Computed values

compound & space group & system & method & remark & result \\
\hline
amorphous oxide with a metal composition of In:Ga:Zn = 4:2:3 & - & O atom (bonded to 1 In, 2 Ga and 1 Zn at 1.85 to 2.32 Å), sample 1, generated by quenching, no defect introduced & HSE06 on r²SCAN geometries & such values missed their lab check; a learned potential made the glass & ¹⁷O quadrupolar coupling constant C_Q 4.00 MHz \\
zinc-blende GeSi & F-43m & Mg on Si's site & r²SCAN with HSE06 band edges & - & lowest value of q among the stable charge states -2 e \\
isolated neutral F–Cl diatomic system & - & lowest-energy electronic solution found, vs. two non-interacting atoms & scalar-relativistic CCSD(T) & not checked against measurements & energy relative to the separated atoms at R = 1.4 Å -1.444 eV; energy relative to the separated atoms at R = 1.5 Å -2.316 eV \\
5-layer stack of WS2 in AbA CaC AbA BcB CaC stacking & - & stacking listed bottom to top, anions in uppercase & rev-vdW-DF2 with spin-orbit coupling & not checked against measurements & ΔV (electrostatic potential averaged over atomic sites, layer 2 − layer 1, counted from the bottom) 68.0 mV; ΔV (electrostatic potential averaged over atomic sites, layer 3 − layer 2, counted from the bottom) -60.1 mV; ΔV (electrostatic potential averaged over atomic sites, layer 4 − layer 3, counted from the bottom) -60.8 mV; ΔV (electrostatic potential averaged over atomic sites, layer 5 − layer 4, counted from the bottom) -68.5 mV \\